First-principles data

Calculations on Sc(Hf) in ordered Hf₀.₂₅Zr₀.₇₅Bi in No. 59 (substituted fraction x = 1/4) with r²SCAN yield a DOS within ~0.4 eV of EF of 0.543 states/eV per atom.
With SevenNet-l3i5 (machine-learned potential), we obtain for Ba(Sr)⁰ in BaSrPtZn in No. 160 (28-atom cell, μi = μi(pure element)) a defect formation energy of -0.05 eV.
With HSE, we obtain for a (112̄0)-oriented film of BaNiF₆ (thickness ~11 Å, Cl replacing the outermost F atoms) (remark: doubtful: the run may have ended in a false, metastable or unconverged electronic or spin state) a DOS within ~0.2 eV of EF of 0.121 states/eV per atom, a spin polarization ratio near the Fermi energy of 76.83 % and a largest local spin magnetic moment μ_spin of 0.826 μ_B.
With r²SCAN, we obtain for Ti(Sn) in delta-AuSn in No. 194 (6.25% Ti-doped) (remark: doubtful: the cells may be in different spin or electronic states, so their differences needn't come from the stated change) an average bond length at the dopant site (6 nearest neighbors) of 2.799 Å.
With DFT-LDA, we obtain for Mg6SiGe3 in Amm2 a calculated band-gap energy of 0.00 eV.
With rev-vdW-DF2, we obtain for SrZnGa2 in Cmcm a DOS within ~0.2 eV of EF of 0.361 states/eV per atom.
Calculations on vanadium on the molybdenum site in ZrMo₂O₈ in No. 15 (substituted fraction x = 1/8) with HSE (remark: doubtful: the cell isn't fully relaxed) yield a calculated largest energy gap near the Fermi level of 2.234 eV, a calculated HOMO-LUMO gap of 2.234 eV, a total spin moment per cell of 1 μ_B and a largest local spin magnetic moment μ_spin of 0.805 μ_B.
With r²SCAN, we obtain for Sc(La)⁰ in LaScAl₄ in No. 12 (36-atom cell, μi = μi(pure element)) a defect formation energy of -0.01 eV.
Calculations on the (112̄0) ZnHfN₂ surface in No. 156 (d_slab = 9.7 Å) with GGA-PBEsol yield an electron affinity χ of 2.24 eV.
Calculations on AgLiCdSiSe2S2 in P1 with MGGAC (remark: doubtful) yield a reciprocal of the direction-averaged inverse hole effective mass of 1.138 m_0.
Calculations on UFe2CSi in Cmcm with r²SCAN (remark: doubtful) yield a calculated band-gap energy of 0.00 eV.
With GGA-PBEsol, we obtain for V4AgTe8 in F-43m a lowest zone-centre optic mode frequency (negative when imaginary) of 63.98 cm^-1.
Calculations on GdTe₂ in No. 129 with r²SCAN yield a net magnetic moment μ of 2.33 μB/atom.
Calculations on V(Rb)⁰ (next to 6 S) in Rb₄Fe₂S₅ in No. 2 (44-atom host supercell) with GGA-PBEsol (remark: not the ground state) yield a DOS within ~0.4 eV of EF of 0.496 states/eV per atom, a spin polarization ratio near the Fermi energy of 15.50 %, a total spin moment per cell of 22.88 μ_B and a largest local spin magnetic moment μ_spin of 2.834 μ_B.
With r²SCAN, we obtain for the (010) Pb₆Se₅ surface in No. 12 (d_slab = 6.3 Å) an ionization potential of 4.91 eV.
With MACE-MPA-0 (machine-learned potential), we obtain for Seᵢ⁰ in WMoSe₃Te in No. 25 (24-atom cell, μi = μi(pure element)) (remark: doubtful: it includes the strain energy of another functional's geometry) a defect formation energy of 2.58 eV.
Calculations on the (001) CrCoP surface in No. 62 (d_slab = 6.6 Å) with vdW-DF-C09 (remark: doubtful: it includes the strain energy of another functional's geometry) yield an E_surf of 2.88 J m⁻².
Calculations on Hf(Ca) (site 2 of 3) in Ca₂MgAg₃ in No. 164 (substituted fraction x = 1/12) with MACE-MPA-0 (machine-learned potential) yield an energy of substitution of 0.80 eV.
With rVV10, we obtain for Sc substituting for Mo (site 2 of 2) in WTiMo2S8 in Pmm2 (1 in 4) a DOS within ~0.4 eV of EF of 0.306 states/eV per atom.
With r²SCAN, we obtain for CsY₂TlSe₄ in No. 187 a me* of 0.69 m_0.
Calculations on Fe₂Ga₃ in No. 164 with HSE yield a net magnetic moment μ of 0.96 μB/atom.
Calculations on the (010) Ca₃Mg₂In₃ surface in No. 71 (d_slab = 12.3 Å) with r²SCAN yield a ⟨dNN⟩ of 3.125 Å, a z_max − z_min of the slab's atomic positions of 10.50 Å and a minimum nearest-neighbour distance of 2.932 Å.
With GGA-PBEsol, we obtain for the (100) surface of CrB-type ScSi in Cmcm (5.9 Å film) a calculated band-gap energy of 0.00 eV. Experiment gives bulk ScSi (Cmcm) a band gap of 0 eV (metallic, no gap).
With r2SCAN+SOC, we obtain for Pb(Ge) (next to 6 Pd and 3 Ti) in TiPdGe in No. 189 (11.1% Pb-doped) (remark: doubtful: the average over energy may be far from the value at the Fermi level itself, and can even change the other way) a DOS within ~0.4 eV of EF of 0.582 states/eV per atom.
With HSEsol, we obtain for SrGa₆ in No. 123 a DOS within ~0.4 eV of EF of 0.257 states/eV per atom.
Calculations on BaAuGe in P-6m2 with HSE yield a DOS within ~0.2 eV of EF of 0.659 states/eV per atom and an average electron speed at the Fermi level of 4.577 10⁵ m/s.
Calculations on ScTi₄Rh₅ in No. 123 with r²SCAN yield a DOS within ~0.2 eV of EF of 0.992 states/eV per atom.
Calculations on P substituting for Se (site 3 of 4) in TiMo3Se8 in Pmm2 (1 in 16) with r²SCAN (remark: doubtful: it includes the strain energy of another functional's geometry) yield an energy of substitution of 1.33 eV.
With WC, we obtain for Pd₃Zn₂Al₂ in No. 166 a DOS within ~0.2 eV of EF of 0.261 states/eV per atom.
With GGA-PBEsol, we obtain for a neutral Te vacancy in a sheet of AlGeTe3 (40-atom cell, from the pure elements) a defect formation energy of 0.98 eV.
With GGA-PBEsol, we obtain for Fe₂Ir₃Zn in No. 123 a lowest zone-centre optic mode frequency (negative when imaginary) of 73.41 cm^-1.
With optPBE-vdW, we obtain for LaCrCl2F4 in I4/mmm (remark: doubtful) a reciprocal of the direction-averaged inverse hole effective mass of 5.101 m_0.